We ran DFT (r2SCAN) on Ir₃Tm₅ (space group P6₃/mcm) and found that its mean ε2 over 800–2500 nm (interband only, no Drude term) is 41.
We ran DFT (r2SCAN) on Nb₃La₂Si₄ (space group P2₁/c) and found that its mean ε2 over 800–2500 nm (interband only, no Drude term) is 34.
When Sr2CaGaO (space group P4/mmm) is calculated with r2SCAN+rVV10, the mean ε2 over 800–2500 nm (interband only, no Drude term) is 8.3.
When Pt₄ZrCa₂Ge₃ (space group P-4m2) is calculated with DFT (r2SCAN), the mean ε2 over 800–2500 nm (interband only, no Drude term) is 28.
When Sn₂AuBa (space group Cmcm) is calculated with DFT (r2SCAN), the mean ε2 over 800–2500 nm (interband only, no Drude term) is 24.
We ran DFT (r2SCAN) on IrTi₄N₂ (space group Cmcm) and found that its mean ε2 over 800–2500 nm (interband only, no Drude term) is 35.
We ran DFT (r2SCAN) on Al₂W₃Si₄ (space group C2) and found that its mean ε2 over 800–2500 nm (interband only, no Drude term) is 11.
When Ru₂TcHf₃ (space group P4/mmm) is calculated with DFT (r2SCAN), the mean ε2 over 800–2500 nm (interband only, no Drude term) is 12.
When TiAsSe₄ (space group C2/m) is calculated with r2SCAN+rVV10, the mean ε2 over 800–2500 nm (interband only, no Drude term) is 11.
We ran DFT (r2SCAN) on TaRh2Pt3 (space group Fddd) and found that its mean ε2 over 800–2500 nm (interband only, no Drude term) is 84.
When Cu5Au (space group Cmmm) is calculated with DFT (r2SCAN), the mean ε2 over 800–2500 nm (interband only, no Drude term) is 12.
When Co₂NdAs₂ (space group I4/mmm) is calculated with DFT (r2SCAN), the mean ε2 over 800–2500 nm (interband only, no Drude term) is 25.
We ran DFT (r2SCAN) on MgNd₂Ge₂ (space group P4/mbm) and found that its mean ε2 over 800–2500 nm (interband only, no Drude term) is 16.
We ran DFT (r2SCAN) on V2MnCoIr2Al2 (space group P-4m2) and found that its mean ε2 over 800–2500 nm (interband only, no Drude term) is 32.
We ran DFT (r2SCAN) on AlFe₂Y (space group Pmma) and found that its mean ε2 over 800–2500 nm (interband only, no Drude term) is 38.
When β-erbium dihydride is calculated with DFT (r2SCAN), the mean ε2 over 800–2500 nm (interband only, no Drude term) is 0.00.